First-principles data

When RbKH2I4 (I422) (I422 order with 33% unlike pairs) is calculated with DFT (PBEsol), the volume is 35.1 A^3/atom.